Computed values

r2SCAN+rVV10 predicts that Mo(110) with adsorbed HCHO and no other surface species or termination layer (0.89 intact molecules per nm²) has a shortest C-Mo bond length between adsorbate and surface of 2.27 Å, a shortest O-Mo bond length between adsorbate and surface of 2.07 Å, a shortest H-Mo bond length between adsorbate and surface of 2.08 Å, a maximum change in C–O bond length upon adsorption of 0.234 Å and a maximum change in C–H bond length upon adsorption of 0.033 Å.